DFT results

- Te15O32F24 (space group P1): DFT-HSE06 calculated smallest valence-to-conduction band separation at the same k-point 3.25 eV, mass density 4.53 g/cm3, decomposition energy ΔEd (compound minus competing phases) 2 meV/atom
- Zr2WN4 (space group P21/m): DFT-r2SCAN average volume per atom 13 Å3/atom